DFT results

Y2AsO (Pmmn) / r2SCAN / field gradient Vzz (As): 3.16 ×10²¹ V/m² / field gradient's asymmetry (As): 0.69 / quadrupole coupling size (As): 23.7 MHz / highest NQR line (As): 12.8 MHz / field gradient Vzz (O): 0.91 ×10²¹ V/m² / field gradient's asymmetry (O): 0.12
LaPdAuSn (P6̄m2) / r2SCAN / calculated band gap: 0.00 eV
CuNi₃O₆ (Cmmm) / r2SCAN+U / volume: 9.2 Å³/atom
SrSnO3 (P21/m) / r2SCAN / distance to the next valence band: 0.00 eV
antifluorite Li₂Te (Fm3̄m) / r2SCAN / mean Bader basin volume (Li): 4.1 Å³ / mean Bader basin volume (Te): 60.9 Å³
Er2Mo3O10(SeO3)2·H2O (P21/m) / r2SCAN / elastic constant (C46): 1.8 GPa
V₁₂FeGe₃ (Pmmm) / r2SCAN / site moments (Fe): -1.67 μB
Y5Te4Se (I4/mmm) / r2SCAN+rVV10 / electrons per atom (filled shells, Y 4d): 2.2 / band centre from the Fermi level (filled shells, Y 4d): -3.23 eV / electrons per atom (filled shells, Te 5s): 1.6 / band centre from the Fermi level (filled shells, Te 5s): -12.70 eV / electrons per atom (filled shells, Te 5p): 4.5 / band centre from the Fermi level (filled shells, Te 5p): -4.37 eV